- GeS (#63): LDA theoretical energy gap 0.35 eV [experimental value: GeS (orthorhombic, Pnma): band gap 1.74 eV (4.2 K)]
- Al2Se3 (#167), on the lattice of Al2S3: HSE06@PBE theoretical energy gap 2.33 eV [experimental value: unstrained Al2Se3 (defect wurtzite, P63mc): band gap 3.1 eV (300 K)]
- Ir3O8Ti (#12): r2SCAN+rVV10 theoretical energy gap 0.00 eV
- Al2AsSb (#156): PW91 theoretical energy gap 0.33 eV
- BiInSe2Te, free-standing 2D crystal, +1% biaxial strain in its plane: GLLB-SC theoretical energy gap 1.64 eV
- Al3N4Sc (#221), +2% uniaxial strain along [110]: GW (G₀W₀@PBE) theoretical energy gap 3.40 eV
- MoSeTe (#160), +2.4% biaxial strain in the (0001) plane: optB86b-vdW theoretical energy gap 0.51 eV
- GeSiCSn (Pm), -1.5% biaxial strain in the (010) plane: LAK theoretical energy gap 0.00 eV